amorphous In-Zn oxide (In:Zn = 2:1), Zn atom (neighbours O at 1.94, 1.95, 1.99 and 2.00 Å; nearest metal Zn at 2.78 Å; 6.76 Å from the defect) at an O vacancy holding one H (charge 0; as H on metal; the missing O was bonded to 2 In and 2 Zn; nearest metals Zn at 1.8 Å, Zn at 2.1 Å, In at 2.5 Å, In at 2.8 Å and In at 3.1 Å); LAK on r2SCAN geometries (remark: a learned potential made the glass; it may ionize in a larger cell; this form is never the stable one in HSE06); site-projected s spin magnetisation (PAW sphere): 0.005 electrons; p-orbital spin population in the atom's PAW sphere: 0.005 electrons; atomic d spin population ρd within the PAW radius: 0.003 electrons
IrSi in Pnma, No. 62, diffusion of interstitial Ta, c > a > b; RPBE on r2SCAN geometries (remark: not checked against measurements); Em along [010]: 1.52 eV; migration barrier within the (100) plane: 1.81 eV; migration barrier in all three dimensions: 1.95 eV; transition-state solution energy of Ta, highest saddle, vs. elemental bulk Ta: 3.41 eV; true interstitial energy above the ground-state configuration on a host lattice site: 1.05 eV; migration barrier for purely interstitial diffusion, without occupying a host lattice site: 0.90 eV